| Crystal | Space group | Case | Method | Length of the most stretched Rh–Rh bond at 0% shear strain [angstrom] | Length of the most stretched Rh–Rh bond at 1.4% shear strain [angstrom] | Length of the most stretched Rh–Rh bond at 3.5% shear strain [angstrom] | Length of the most stretched Rh–Rh bond at 7% shear strain [angstrom] | Length of the most stretched Rh–Rh bond at 10.5% shear strain [angstrom] |
|---|---|---|---|---|---|---|---|---|
| Rh | Fm-3m | in shear on (001) along [110], other stresses relaxed | r²SCAN | 2.687 | 2.701 | 2.723 | 2.764 | 2.810 |